First-principles data

T-phase (P4mm) PbTiO3 (001) layer between two grounded Pt (001) contacts, 25 cation planes thick, ending in TiO2, fcc Pt strained to fit the film, abrupt single-domain model
functional: TASK on r2SCAN+rVV10 geometries
remark: the same calculation in HSE06 missed its lab check
electron barrier (interface that the polarization points away from): 1.12 eV
electron barrier (interface that the polarization points toward): 0.61 eV
hole barrier (interface that the polarization points away from): 1.42 eV
hole barrier (interface that the polarization points toward): 1.94 eV

Ru(0001)/P21/c-Hf0.5Zr0.5O2(001)/Ru(0001) heterostructure in short circuit, 8 cation planes thick, ordered alloy, clamped to the polar phase's lattice, twofold axis a along the polar phase's long axis, hcp Ru strained to fit the film, abrupt single-domain model
functional: TASK on r2SCAN+rVV10 geometries
remark: the same calculation in HSE06 missed its lab check; the electrode is strained by up to 5.9%
electron barrier (mean of both interfaces): 1.62 eV
hole barrier (mean of both interfaces): 3.52 eV